Within r²SCAN, for the best-conducting or the mean polarisation, rutile tungsten dioxide is found to have a first plasmon energy Ep (best-conducting or mean polarisation) of 4.06 eV.